Computed values

Compound, Space group, Theory, Result
Ca3NiSb3, C2/m, r²SCAN+rVV10, "electrons per atom (filled shells, Ni 3d) 9.0; band centre from the Fermi level (filled shells, Ni 3d) -1.66 eV; electrons per atom (filled shells, Sb 5s) 1.8; band centre from the Fermi level (filled shells, Sb 5s) -9.46 eV; electrons per atom (filled shells, Sb 5p) 4.3; band centre from the Fermi level (filled shells, Sb 5p) -2.67 eV"
BaSrFe4O8, P-31m, r²SCAN+U, "electrons per atom (filled shells, Ba 5p) 5.9; band centre from the valence band top (filled shells, Ba 5p) -11.08 eV; electrons per atom (filled shells, Fe 3d) 5.8; band centre from the valence band top (filled shells, Fe 3d) -4.50 eV; electrons per atom (filled shells, O 2p) 5.2; band centre from the valence band top (filled shells, O 2p) -2.06 eV"
Sc3Hf3TaN8, R-3m, DFT (r2SCAN), "electrons per atom (filled shells, Sc 3d) 1.5; band centre from the Fermi level (filled shells, Sc 3d) -4.03 eV; electrons per atom (filled shells, Hf 5d) 2.1; band centre from the Fermi level (filled shells, Hf 5d) -4.76 eV; electrons per atom (filled shells, Ta 5d) 2.7; band centre from the Fermi level (filled shells, Ta 5d) -5.40 eV"
YAuGa3, I-4m2, DFT (r2SCAN), "electrons per atom (filled shells, Y 4d) 2.1; band centre from the Fermi level (filled shells, Y 4d) -2.55 eV; electrons per atom (filled shells, Au 5d) 9.5; band centre from the Fermi level (filled shells, Au 5d) -5.55 eV; electrons per atom (filled shells, Ga 4s) 1.0; band centre from the Fermi level (filled shells, Ga 4s) -7.54 eV"
Pb2TiO(SeO3)2ClF, P2_1, DFT (r2SCAN), "electrons per atom (filled shells, F 2p) 5.6; band centre from the valence band top (filled shells, F 2p) -3.53 eV"
tribarium tungstate, P-1, DFT (r2SCAN), "electrons per atom (filled shells, Ba 5p) 5.9; band centre from the valence band top (filled shells, Ba 5p) -10.76 eV; electrons per atom (filled shells, W 5d) 3.1; band centre from the valence band top (filled shells, W 5d) -3.72 eV; electrons per atom (filled shells, O 2p) 5.2; band centre from the valence band top (filled shells, O 2p) -1.74 eV"
MgHg2Cd2Se5, I-4m2, r²SCAN+rVV10, "electrons per atom (filled shells, Hg 5d) 10; band centre from the valence band top (filled shells, Hg 5d) -6.40 eV; electrons per atom (filled shells, Cd 4d) 10; band centre from the valence band top (filled shells, Cd 4d) -8.07 eV; electrons per atom (filled shells, Se 4p) 5.1; band centre from the valence band top (filled shells, Se 4p) -2.23 eV"
Pd2Cu3, C2/m, DFT (r2SCAN), "electrons per atom (filled shells, Pd 4d) 9.5; band centre from the Fermi level (filled shells, Pd 4d) -2.84 eV; electrons per atom (filled shells, Cu 3d) 9.8; band centre from the Fermi level (filled shells, Cu 3d) -2.45 eV"
Ta2Pd4Pt, C2/m, DFT (r2SCAN), "electrons per atom (filled shells, Ta 5d) 3.8; band centre from the Fermi level (filled shells, Ta 5d) -3.28 eV; electrons per atom (filled shells, Pd 4d) 9.2; band centre from the Fermi level (filled shells, Pd 4d) -3.71 eV; electrons per atom (filled shells, Pt 5d) 8.9; band centre from the Fermi level (filled shells, Pt 5d) -4.08 eV"
Bi2Cu(SeO3)4, P2_1/c, r²SCAN+U, "electrons per atom (filled shells, Se 4p) 2.1; band centre from the valence band top (filled shells, Se 4p) -4.88 eV; electrons per atom (filled shells, O 2p) 4.9; band centre from the valence band top (filled shells, O 2p) -2.85 eV"
Pu(SeO3)2, P21/c, r²SCAN+U, "electrons per atom (filled shells, O 2p) 4.8; band centre from the valence band top (filled shells, O 2p) -2.71 eV"
Rb3Ag2PdCl9, P-3m1, r²SCAN+rVV10, "electrons per atom (filled shells, Rb 4p) 6.0; band centre from the Fermi level (filled shells, Rb 4p) -9.72 eV; electrons per atom (filled shells, Ag 4d) 9.6; band centre from the Fermi level (filled shells, Ag 4d) -3.26 eV; electrons per atom (filled shells, Pd 4d) 8.5; band centre from the Fermi level (filled shells, Pd 4d) -3.36 eV"
LaIn3, Pm-3m, DFT (r2SCAN), "electrons per atom (filled shells, In 5p) 1.8; band centre from the Fermi level (filled shells, In 5p) -2.44 eV"
Ni3PtGa4, R3, DFT (r2SCAN), "electrons per atom (filled shells, Ga 4p) 2.3; band centre from the Fermi level (filled shells, Ga 4p) -4.33 eV"
KHgRhCl6, P-31c, r²SCAN+rVV10, "electrons per atom (filled shells, Cl 3p) 5.5; band centre from the valence band top (filled shells, Cl 3p) -2.39 eV"
ScPaCl6, C2/m, r²SCAN+rVV10, "electrons per atom (filled shells, Cl 3p) 5.3; band centre from the valence band top (filled shells, Cl 3p) -5.32 eV"
V2CoNiIr2Al2, P-4m2, DFT (r2SCAN), "electrons per atom (filled shells, Ir 5d) 8.0; band centre from the Fermi level (filled shells, Ir 5d) -4.12 eV; electrons per atom (filled shells, Al 3p) 2.6; band centre from the Fermi level (filled shells, Al 3p) -4.38 eV"
RbGeNbS5, P-1, r²SCAN+rVV10, "electrons per atom (filled shells, S 3p) 4.6; band centre from the valence band top (filled shells, S 3p) -1.95 eV"
Pd3Ga, P4/mbm, DFT (r2SCAN), "electrons per atom (filled shells, Pd 4d) 9.3; band centre from the Fermi level (filled shells, Pd 4d) -2.70 eV; electrons per atom (filled shells, Ga 4s) 1.2; band centre from the Fermi level (filled shells, Ga 4s) -6.86 eV; electrons per atom (filled shells, Ga 4p) 1.9; band centre from the Fermi level (filled shells, Ga 4p) -3.85 eV"
Sc2Ni2Sn3, Cmcm, DFT (r2SCAN), "electrons per atom (filled shells, Sn 5p) 3.0; band centre from the Fermi level (filled shells, Sn 5p) -3.02 eV"
AuAlSn, C2/m, DFT (r2SCAN), "electrons per atom (filled shells, Sn 5p) 2.5; band centre from the Fermi level (filled shells, Sn 5p) -3.28 eV"
Pd2Pt12B5, C2/m, DFT (r2SCAN), "electrons per atom (filled shells, Pd 4d) 9.2; band centre from the Fermi level (filled shells, Pd 4d) -2.92 eV; electrons per atom (filled shells, Pt 5d) 8.9; band centre from the Fermi level (filled shells, Pt 5d) -3.64 eV; electrons per atom (filled shells, B 2p) 2.5; band centre from the Fermi level (filled shells, B 2p) -5.59 eV"
K2Fe2O(C2O4)2Cl2·4H2O, Fdd2, r²SCAN+U+rVV10, "electrons per atom (filled shells, C 2p) 1.9; band centre from the valence band top (filled shells, C 2p) -6.72 eV; electrons per atom (filled shells, O 2p) 4.8; band centre from the valence band top (filled shells, O 2p) -3.44 eV; electrons per atom (filled shells, Cl 3p) 5.6; band centre from the valence band top (filled shells, Cl 3p) -1.61 eV"
Mg3In12Sn, P4/mmm, DFT (r2SCAN), "electrons per atom (filled shells, Sn 5p) 2.2; band centre from the Fermi level (filled shells, Sn 5p) -3.19 eV"